DFT-PBEsol gives Sc2AgSi2 in #127 (remark: without LO-TO splitting) a highest-frequency Γ mode without LO–TO splitting of 419 cm-1.

DFT-r2SCAN gives MgCd2SeTe2 in Cm (at 8 GPa) (remark: without LO-TO splitting) a highest-frequency Γ mode without LO–TO splitting of 351 cm-1.

DFT-PBEsol predicts that CsGeAs in P3m1 (remark: without LO-TO splitting) has a highest-frequency Γ mode without LO–TO splitting of 237 cm-1.

DFT-r2SCAN predicts that ZrNi2Si2 in I4/mmm (at 10 GPa) (remark: without LO-TO splitting) has a highest-frequency Γ mode without LO–TO splitting of 538 cm-1.

DFT-HSE06 predicts that ZrCu2Cd in #225 (on the lattice of ZrCu2Ga) (remark: without LO-TO splitting) has a highest-frequency Γ mode without LO–TO splitting of 232 cm-1.

rVV10 gives GaSb3Se3Te3 in Pm (remark: without LO-TO splitting) a highest-frequency Γ mode without LO–TO splitting of 186 cm-1.

DFT-PBEsol gives SrZnSbH in #156 (remark: without LO-TO splitting) a highest-frequency Γ mode without LO–TO splitting of 1247 cm-1.

DFT-PBEsol predicts that TiZn2Ge in #123 (remark: without LO-TO splitting) has a highest-frequency Γ mode without LO–TO splitting of 280 cm-1.

DFT-HSE06 predicts that YInAl2N4 in #82 (remark: without LO-TO splitting) has a highest-frequency Γ mode without LO–TO splitting of 693 cm-1.

DFT-PBEsol gives Sr3Y2Ag2O5Se2 in I4/mmm (remark: without LO-TO splitting) a highest-frequency Γ mode without LO–TO splitting of 671 cm-1.

PET-MAD-S 1.6 (machine-learned potential) gives PoAlGaSe4 in #82 (remark: without LO-TO splitting) a highest-frequency Γ mode without LO–TO splitting of 384 cm-1.

DFT-r2SCAN gives PbGe7 in #146 (remark: without LO-TO splitting) a highest-frequency Γ mode without LO–TO splitting of 257 cm-1.